Simulation summary

* Q³ α-cristobalite SiO2(101) surface (4.9 SiOH nm⁻²), band of the symmetric Ru-C stretch of C bonded to O and Ru (mixed with the skeletal bend at CH bonded to two C and Ru; skeletal bend at C bonded to O and Ru; one mode per cell) at the reacting site after the step Ru(chd)(CO)3 → Ru(chd)(CO)2* + CO (chd = 1,3-cyclohexadiene), slab model with a cell area of 1.6 nm²: GGA-PBEsol (remark: the product may have lower forms) average length of the bonds undergoing the stretching vibration 1.860 angstrom